Q: What does DFT-r2SCAN give for Lu4SiSe3 in I4/mmm, No. 139?
A: The total magnetic moment per atom is 0.00 μB per atom.

Task: estimate the DFT-r2SCAN result for a Li5Ni3N3(21-30) slab in P-62m, No. 189 (spin-paired calculation).
Answer: surface formation energy 0.63 J/m^2